First-principles data

HfO2(-111) (monoclinic, hydroxylated, terminal OH 2.3/nm², bridging OH 2.3/nm²), reaction O-H* + MoO2Cl2 → O-MoO2Cl* + HCl at a full inhibitor layer of butanethiol (bound by BuSH + OH* → C4H9S* + H2O; 3.8 per nm²), less one molecule per cell,, 1.31 nm² supercell; HSE06-D3(BJ)//r²SCAN+rVV10 (remark: not checked against measurements); overall reaction energy, separated reactants to separated products: -0.18 eV